DFT results

1. FeCoPd2 (space group Fm-3m), on the lattice of FeCoNi2: DFT-PBEsol density of states within about 0.2 eV of the Fermi level 1.432 states/eV per atom, mean Fermi velocity 2.581 10⁵ m/s, spin polarisation near the Fermi level -52.28 %, largest spin moment on one atom 2.680 μB